Computed values

PBEsol ΔSCF on r²SCAN+rVV10 geometries run on OH-terminated m-HfO2(001) (7.6 bridging OH nm⁻²), F atom (in C4HF6; bonded to C; F-C 1.30 Å; one of 2 alike) of reacted hexafluorobutadiene (turned into C4HF6 (with H from the slab, on Hf and O)), adsorption density 0.95 nm⁻² (remark: not checked against measurements; other products may be lower) finished: core-level F 1s binding-energy shift relative to F bonded to C in gaseous C4F6, F-C 1.31 Å = -0.68 eV
r²SCAN ΔSCF on r²SCAN+rVV10 geometries run on bare monoclinic ZrO2(-111), F atom (bonded to B) of intact adsorbed BF3, coverage 0.75 per nm² (remark: not checked against measurements) finished: F 1s BE shift (reference: F attached to B in BF3 vapor) = -3.76 eV, initial-state contribution to the fluorine 1s chemical shift from fluorine bonded to boron in BF3 vapour = -2.18 eV, final-state contribution to the F 1s core-level shift relative to F bonded to B in gas-phase BF3 = -1.58 eV
RPBE ΔSCF on r²SCAN+rVV10 geometries run on bare RuAl(110), F atom (bonded to Al and Ru of the surface) of reacted ClF3 (split into Cl (on Al and Ru), F (on Al and Ru) and 2 × F (on Al)), coverage 1.00 per nm² (remark: not checked against measurements; other products may be lower) finished: ΔE_B(F 1s) + Φ(adsorbate-free surface), relative to the average over 3 F bonded to Cl in gaseous ClF3 = -4.28 eV
PBEsol ΔSCF on r²SCAN+rVV10 geometries run on bare, unpassivated (10-10) AlN, F atom (in C4F3; bonded to C; F-C 1.34 Å; one of 2 alike) of reacted hexafluorobutadiene (split into 3 × F (on Al) and C4F3 (on Al and N)), adsorption density 1.08 nm⁻² (remark: not checked against measurements; other products may be lower) finished: core-level F 1s binding-energy shift (relative to F bonded to C in gaseous C4F6, a weighted mean over 6 such atoms) = -3.09 eV
PBEsol ΔSCF on r²SCAN+rVV10 geometries run on bare TiN(100), F atom (in C5H2F5O2; bonded to C; one of 4 alike) of reacted hexafluoroacetylacetone (enol) (split into C5H2F5O2 (on Ti) and F (on Ti)), coverage 0.86 per nm² (remark: not checked against measurements; other products may be lower) finished: core-level F 1s binding-energy shift (relative to F bonded to C in gaseous Hhfac, a mean over 6 such atoms, after adding the adsorbate-free surface's work function) = -2.75 eV
PBEsol ΔSCF on r²SCAN geometries run on diamond-cubic germanium, substitutional indium next to interstitial fluorine, at the measured lattice, charge 0, atom: F with 1 Ge at 1.85 Å and 1 In at 2.14 Å, part of the defect (remark: such values missed their lab check, which had only other elements; one k-point can split like atoms by about 0.3 eV) finished: F 1s core-level binding energy shift relative to interstitial F in charge state -1 = 2.69 eV
PBEsol ΔSCF on r²SCAN+rVV10 geometries run on clean (111) surface of rhodium, F atom (bonded to 3 Rh of the surface) of the adsorbed product of the step WF6 → WF5* + F*, adsorption density 1.01 nm⁻² (remark: not checked against measurements; the product may have lower forms) finished: F 1s BE shift (after adding the work function of the surface without adsorbates, reference: F attached to W in WF6 vapor) = -5.27 eV
PBEsol ΔSCF on r²SCAN+rVV10 geometries run on bare 4H-SiC(11-20), F atom (bonded to Si of the surface) of reacted HF (split into F (on Si) and H (on C)), coverage 0.93 per nm² (remark: not checked against measurements; other products may be lower) finished: F 1s BE shift (reference: F attached to H in HF vapor) = -3.70 eV
PBEsol ΔSCF on r²SCAN+rVV10 geometries run on bare β-Si3N4(0001), F atom (in BF2; bonded to B, and to Si of the surface) of reacted BF3 (split into BF2 (on N and Si) and F (on Si)), coverage 0.67 per nm² (remark: not checked against measurements; the surface is metastable, as it has a lower form; other products may be lower) finished: F 1s BE shift (reference: F attached to B in BF3 vapor) = -0.17 eV
r²SCAN ΔSCF on r²SCAN+rVV10 geometries run on OH- and H-passivated Si(100)-2×1 (one of each per dimer, OH lining one side of the row and H the other), F atom (in a molecule with no bond to the surface; bonded to Cl) of intact adsorbed ClF3, adsorption density 0.85 nm⁻² (remark: not checked against measurements; the surface is metastable, as it has a lower form; at best metastable, as a reacted form is lower; less sure, as electrons probably drifted into a level that the hole pulls down; a charge-transfer final state, so the main line may lie higher) finished: ΔBE(F 1s) vs. F bonded to Cl at 1.61 Å in ClF3(g) = -5.69 eV, final-state (screening) part of the F 1s shift (relative to F bonded to Cl in gaseous ClF3, 1.61 Å from its heavy neighbour) = -4.11 eV
PBEsol ΔSCF on r²SCAN geometries run on alpha-SnO (space group P4/nmm), F on O's site next to a vacancy of Sn, charge -1, atom: F with 3 Sn at 2.27 to 2.34 Å and 4 O at 2.62 to 2.86 Å, part of the defect (remark: such values missed their lab check, which had only other elements) finished: F 1s binding energy minus that of fluorine substituting for oxygen in charge state +1 = -0.77 eV
RPBE ΔSCF on r²SCAN+rVV10 geometries run on bare, unpassivated (110) NiAl, F atom (bonded to 2 Al of the surface) of reacted hexafluorobutadiene (split into 2 × F (on Al) and C4F4 (on Al and Ni)), adsorption density 1.08 nm⁻² (remark: not checked against measurements; other products may be lower) finished: E_B(F 1s) plus adsorbate-free surface work function, minus E_B of F bonded to C in gaseous C4F6 (F–C 1.35 Å) = -4.04 eV
r²SCAN ΔSCF on r²SCAN+rVV10 geometries run on bare NiSi(010), in the setting Pnma, whose b is the shortest axis, F atom (bonded to Si of the surface; one of 2 alike) of reacted SF4 (split into F2S (on Ni) and 2 × F (on Si)), coverage 0.89 per nm² (remark: not checked against measurements; the thin slab distorts; the surface is metastable, as it has a lower form; other products may be lower) finished: ΔE_B(F 1s) + Φ(adsorbate-free surface), relative to the average over 4 F bonded to S in gaseous SF4 = -4.22 eV, initial-state part of the F 1s shift (relative to F bonded to S in gaseous SF4, a mean over 4 such atoms, after adding the adsorbate-free surface's work function) = -1.65 eV, final-state (screening) part of the F 1s shift (relative to F bonded to S in gaseous SF4, a mean over 4 such atoms, after adding the adsorbate-free surface's work function) = -2.57 eV
PBEsol ΔSCF on r²SCAN+rVV10 geometries run on clean (110) surface of tungsten, F atom (bonded to 2 W of the surface; one of 2 alike) of reacted SF4 (split into S (on W) and 4 × F (on W)), adsorption density 0.88 nm⁻² (remark: not checked against measurements; other products may be lower) finished: ΔE_B(F 1s) + Φ(adsorbate-free surface), relative to the average over 4 F bonded to S in gaseous SF4 = -4.41 eV
PBEsol ΔSCF on r²SCAN+rVV10 geometries run on clean anatase-TiO2(101) slab, F atom (in C5HF6O2; bonded to C; one of 6 alike) of reacted hexafluoroacetylacetone (enol) (split into C5HF6O2 (on Ti) and H (on O)), adsorption density 0.86 nm⁻² (remark: not checked against measurements; other products may be lower) finished: ΔE_B(F 1s) vs. F bonded to C in gas-phase Hhfac, mean of 6 alike atoms = -1.10 eV